Calculations on C_i diffusion in diniobium nitride (Nb2N) (P-31m) (C on the N site with that N atom displaced, slowest direction, along [001]) with r2SCAN+rVV10 + harmonic transition-state theory on rescaled r2SCAN geometries and vibrations (remark: not checked against measurements; the lowest interstitial has a host atom off its site, which may take a high barrier to reach; in the undisturbed crystal it would dissolve less, bind to vacancies more strongly and perhaps move faster; reaching this path from the most stable site may cost more) yield a log10 of the diffusion coefficient in m²/s at 100 °C of -52.8, a log10 of the diffusion coefficient in m²/s at 400 °C of -31.9, a log10 of the diffusion coefficient in m²/s at 800 °C of -22.3, an activation energy for diffusion from the Arrhenius slope at 400 °C of 3.47 eV and a common logarithm of the diffusion frequency factor D₀ in m²/s at 400 °C of -5.9. Calculations on F migration by the interstitial mechanism in W2C (P-31m) (in the fastest direction, within the (001) plane) with RPBE + harmonic transition-state theory on rescaled r2SCAN geometries and vibrations (remark: not checked against measurements; most of the impurity would be trapped at vacancies, so a measured diffusivity would be lower; reaching this path from the most stable site may cost more) yield a log10 of the diffusion coefficient in m²/s at 100 °C of -21.4, a log10 of the diffusion coefficient in m²/s at 400 °C of -14.8, a log10 of the diffusion coefficient in m²/s at 800 °C of -11.8, an activation energy for diffusion from the Arrhenius slope at 400 °C of 1.09 eV and a common logarithm of the diffusion frequency factor D₀ in m²/s at 400 °C of -6.6.